Simulation summary

Within rev-vdW-DF2, Au2 Be1 C2 Si1 in P-6m2 (on the lattice of BeAg2SiC2) is found to have an avg. NN distance r<sub>NN</sub> of 2.083 Å and an average of the 6 shortest interatomic distances from the Au site of 2.676 Å. Zn3SeTe2 in P3m1 (+2% biaxial strain in the (0001) plane, other dimensions held) was studied in DFT (r2SCAN), where its avg. NN distance r<sub>NN</sub> equals 2.586 Å, its shortest center-to-vertex distance in the Te coordination polyhedron equals 2.648 Å and its maximum first-shell Te–neighbour separation r<sub>max</sub> equals 2.673 Å. Ta2SiS2 in R-3m (-1.5% biaxial strain in the (0001) plane, other dimensions held) was studied in PBE+D3(BJ), where its avg. NN distance r<sub>NN</sub> equals 2.487 Å, its shortest center-to-vertex distance in the Ta coordination polyhedron equals 2.480 Å and its maximum first-shell Ta–neighbour separation r<sub>max</sub> equals 2.497 Å. Cd<sub>2</sub>MgSe<sub>3</sub> in P3m1, #156 (+4.5% uniaxial deformation along [1-100], cell otherwise fixed) was studied in DFT-PBEsol, where its avg. NN distance r<sub>NN</sub> equals 2.632 Å, its shortest center-to-vertex distance in the Cd coordination polyhedron equals 2.655 Å and its maximum first-shell Cd–neighbour separation r<sub>max</sub> equals 2.679 Å. Sr2HfTiO6 in Amm2 (-2.4% biaxial strain in the (001) plane, other dimensions held) was studied in DFT-PBEsol, where its avg. NN distance r<sub>NN</sub> equals 2.052 Å, its shortest center-to-vertex distance in the O coordination polyhedron equals 1.857 Å and its maximum first-shell O–neighbour separation r<sub>max</sub> equals 2.017 Å. Within DFT-PBEsol, a 2D sheet of NiO<sub>3</sub>P (remark: not the ground state) is found to have an avg. NN distance r<sub>NN</sub> of 1.671 Å, an out-of-plane distance between the outermost atoms of 2.672 Å, a lattice parameter a of 4.814 Å and an average of the 6 shortest interatomic distances from the Ni site of 2.118 Å. NiPdSi<sub>4</sub>Ti<sub>2</sub> in Pm, #6 ([010], [001] shear strain component = +4.5%) was studied in DFT-PBEsol, where its avg. NN distance r<sub>NN</sub> equals 2.359 Å, its shortest center-to-vertex distance in the Si coordination polyhedron equals 2.269 Å and its maximum first-shell Si–neighbour separation r<sub>max</sub> equals 3.039 Å. lutetium pyrogermanate (Lu<sub>2</sub>Ge<sub>2</sub>O<sub>7</sub>) in Fd-3m, #227 (in the Lu<sub>2</sub>Zr<sub>2</sub>O<sub>7</sub> lattice) was studied in DFT-PBEsol, where its avg. NN distance r<sub>NN</sub> equals 2.068 Å and its average of the 6 shortest interatomic distances from the Ge site equals 2.003 Å.